Calculated properties

Q: What does DFT (PBEsol) give for the (110) surface of Co2CuAl3 (space group P4/mmm) (10.0 Å film)?
A: The work function Φ is 4.84 eV.

Task: estimate the DFT (PBEsol) result for NiPdGe2 (010) (space group P2_1/m) (7.0 Å thick).
Answer: surface energy 1.51 J/m2

Task: estimate the HSE06 hybrid DFT result for AlTaZrC (10-10) (space group P6_3mc) (8.2 Å thick).
Answer: work function Φ 4.00 eV

Q: What does DFT (PBEsol) give for CoRuBaO5 (space group C2/c) (remark: doubtful)?
A: The lowest optical-branch frequency at the BZ center (negative for an imaginary mode) is 38.04 cm-1.

Q: What does LDA+U give for CuNaK2F6 elpasolite (remark: not the ground state)?
A: The largest atomic spin magnetic moment is 1.119 μB.

Task: estimate the r2SCAN meta-GGA result for Si incorporated on the Sn sublattice (SiSn) in yuanjiangite (SnAu) (with 4.17% silicon) (remark: doubtful).
Answer: electronic density of states near the Fermi level (within about 0.4 eV) 0.407 states/eV per atom

Q: What does HSE06 hybrid DFT give for PtPdMg4H8 (space group Cmmm)?
A: The electronic density of states near the Fermi level (within about 0.4 eV) is 0.073 states/eV per atom.

Q: What does r2SCAN meta-GGA give for Ga2MnMo3C2 (space group P3m1)?
A: The magnetic moment per atom is 0.28 μ_B/atom.

Q: What does HSE06 hybrid DFT give for ScIn2LaO6 (space group P1)?
A: The E_f is -2.61 eV/atom.

Q: What does r2SCAN+rVV10 give for Rh6VMg5 (010) (space group Cmmm) (6.5 Å thick)?
A: The work function Φ is 4.23 eV.

Q: What does DFT (PBEsol) give for Sc incorporated on the In sublattice (ScIn) in NaCl-type indium(II) selenide (with 3.7% scandium) (remark: doubtful: the k-mesh, or the interpolation on it, may be too coarse)?
A: The electronic density of states near the Fermi level (within about 0.4 eV) is 0.392 states/eV per atom.

Q: What does DFT-LDA give for a neutral Mo-site vacancy (v_Mo) in AlMoV6 (space group Pm-3) (simulation box of 32 atoms)?
A: The electronic density of states near the Fermi level (within about 0.4 eV) is 1.220 states/eV per atom.

Task: estimate the MS1 result for a neutral Ta-site vacancy (VTa) (13-fold site) in Ni2Ta3 (space group I4/mmm) (simulation box of 25 atoms).
Answer: electronic density of states near the Fermi level (within about 0.4 eV) 0.854 states/eV per atom

Task: estimate the r2SCAN+SOC result for BiInAg (100) (space group Immm) (4.2 Å thick).
Answer: work function Φ 4.50 eV

Task: estimate the rVV10 result for Bi2AuF12 (space group P-1) (remark: without LO-TO splitting).
Answer: highest phonon wavenumber at q = 0 (without LO–TO splitting) 576 cm-1

Q: What does GAM give for KGeO6I (space group P312)?
A: The computed maximum gap around the Fermi energy is 2.796 eV and the computed energy of the lowest unoccupied state relative to the highest occupied state is 2.796 eV.